Computed values

Formula; Space group; Case; Theory; Remark; Result
a shorted capacitor of polar (Pca21) Hf0.5Zr0.5O2 (001) between Ti-ended TiN(111) electrodes; -; 8 cation planes thick, ordered alloy, rock-salt TiN strained to fit the film, abrupt single-domain model, polarization counted from cubic fluorite, with 1/2 O removed for each outermost cation at its top interface, polarized toward the top interface; PBEsol on r2SCAN+rVV10 geometries; "not checked against measurements; the film became distorted at an interface; the reference film became distorted at an interface"; top-contact Schottky barrier for electrons minus that of the stoichiometric contact 0.09 eV
Ni2Si; Pnma, #62; off-center C on the Ni site, the 4c Ni site whose nearest neighbor is Si at 2.29 Å; r2SCAN meta-GGA; not checked against measurements; "E_f − E_f,min for C sites, Ni-rich limit bounded by zero native defect formation energy 1.81 eV; E_f − E_f,min for C sites, Si-rich limit bounded by zero native defect formation energy 0.00 eV; ΔE_f relative to the most stable C site (midpoint chemical potentials) 0.29 eV"
Heusler Pd2HfAl; Fm-3m; r2SCAN structure; r2SCAN + Boltzmann transport with a constant relaxation time; "this method missed its lab check on Hall coefficients for a constant mean free path; the lattice has imaginary phonons at 295 K in one or more functionals"; ordinary R_H at 295 K (low-field limit, negative if electron-like) 0.329 ×10⁻¹⁰ m³/C
bilayer of α-In2Se3-type In2S3 (fourfold side up) on α-In2Se3-type In2S3 (fourfold side down) in AbBcA BcAaB stacking; -; sites lettered from the bottom, anions in capitals; rev-vdW-DF2; not checked against measurements; "E_VBM − E_vac (top side) -5.615 eV; conduction band edge with respect to the vacuum level above the slab -4.753 eV"
gas-phase reaction e + ReO3(NH2) → ReO2(NH2) + O⁺ + 2e; -; -; CCSD(T)//ωB97X-D3(BJ); "not checked against measurements; some of this molecule's thresholds have a large triples correction"; reaction threshold energy from thermochemistry at 0 K 19.28 eV
SiH3N(CH3)2···SiCl2 reactant complex on the gas-phase insertion pathway to CH3N(CH3)SiH2SiHCl2; -; singlet; r2SCAN-D4//ωB97X-D3(BJ); not checked against measurements; ΔH_298 with respect to the isolated reactants -90.6 kJ/mol
gaseous AlMe2(OH2); -; name: aquadimethylaluminium; ωB97M-V without VV10//ωB97X-D3(BJ); -; dipole moment 3.82 D
HfO2; Pca21; interstitial Pd; DD-RSH-CAM; -; "minimum Pd–O interatomic distance in charge state +4 1.92 Å; minimum Pd–O interatomic distance in charge state +2 1.93 Å; minimum Pd–O interatomic distance in charge state +1 2.03 Å; minimum Pd–O interatomic distance in charge state 0 2.16 Å; minimum Pd–O interatomic distance in charge state -2 2.30 Å; minimum Pd–O interatomic distance in charge state -3 2.31 Å"
P solute at the Σ5(310)[001] STGB in bcc Mo; -; one solute atom per 0.78 nm²; DFT (PBEsol); only its sign in r2SCAN was checked against measurements; ΔW_sep per solute atom (Rice-Wang), solute at the most stable site of either fracture surface, negative for embrittlement -1.46 eV
Si substitutional at the Ga site of freestanding single-layer GaS; -; -; r2SCAN+rVV10; "a lower bound, as the guest's own compounds aren't counted; not checked against measurements"; "formation energy at q = 0 under gallium-rich conditions with diamond-cubic silicon as the Si source 2.03 eV; formation energy at q = 0 under sulfur-rich conditions with diamond-cubic silicon as the Si source 0.56 eV"
In-Ga-Zn oxide (amorphous, 1:3:6 metal atomic ratio); -; O atom (neighbours Ga at 1.87 Å (which has 4 O), Zn at 1.95 Å (4 O), Zn at 2.10 Å (4 O), Zn at 2.11 Å (4 O)), defect-free, quenched sample 4, 1 eV broadening, energy scale calibrated to ZnO's measured peak; r2SCAN with a full core hole; "such values missed their lab check; a learned potential made the glass"; "O K-edge XANES onset energy at σ = 0.25 Mb 532.39 eV; normalized first moment of the O K-edge XAS spectrum over 528–548 eV 538.74 eV; O K-edge XANES peak energy (peak 1 of 4) 534.8 eV; O K-edge XAS peak position (peak 2 of 4) 538.3 eV; O K-edge XANES peak position (peak 3 of 4) 542.2 eV; energy of the 4th of 4 peaks in the oxygen K-edge X-ray absorption spectrum 544.6 eV"
the gas-phase ligand exchange RuOF4 + Al(CH3)3 → RuO(CH3)F3 + Al(CH3)2F; -; -; ωB97X-D3(BJ); -; "entropy of reaction at 298 K and 1 bar 15.6 J/(mol K); zero-point energy correction to the reaction enthalpy 4.7 kJ/mol"
gaseous SiH2(vinyl); -; name: dihydrido(vinyl)silicon; binary-encounter-Bethe (BEB) theory on Hartree-Fock orbitals with an ωB97M-V threshold; not checked against measurements; "electron-impact ionisation rate coefficient for Maxwellian electrons at kT = 2 eV 5e-16 m³/s; electron-impact ionisation rate coefficient for Maxwellian electrons at kT = 3 eV 3e-15 m³/s; electron-impact ionisation rate coefficient for Maxwellian electrons at kT = 5 eV 1.6e-14 m³/s; electron-impact ionisation rate coefficient for Maxwellian electrons at kT = 10 eV 7.1e-14 m³/s"
the reaction Ir(MeCp)(chd)* → Ir(chd)* + (MeCp)* on Ir(111) precovered with 1.2 (MeCp) per nm²; -; 1.61 nm² cell, chd: 1,3-cyclohexadiene; r2SCAN+rVV10//rev-vdW-DF2; "the same calculation in rev-vdW-DF2 missed its lab check on clean surfaces' barriers; the path may rise further; any barrier to entering the layer is left out; only an estimate, as no saddle converged"; TS energy vs. gas-phase reactant -0.31 eV
low quartz (SiO2); -; Fe-on-Si substitution, charge 0, spin 2, about C2 symmetry; PBEsol on HSE06 geometries; -; "summed spin population Σρ(Fe) 3.12 electrons; summed spin population Σρ(O) 0.81 electrons; summed spin population Σρ(Si) 0.07 electrons"
theta-Al2O3; -; O vacancy, charge +1, spin 1/2, on the O site with 3 Al at a mean 1.83 Å, about Cs symmetry, nucleus: Al with 5 O at 1.84 to 1.97 Å, 3.43 Å from the atom with the most spin, mean of 2 alike; r2SCAN on HSE06 geometries; this charge is never the stable one; "aluminum-27 nuclear quadrupole coupling eQV_zz/h 7.87 MHz; ∫(ρ↑ − ρ↓) dV over the atom's Voronoi cell 0.119 electrons"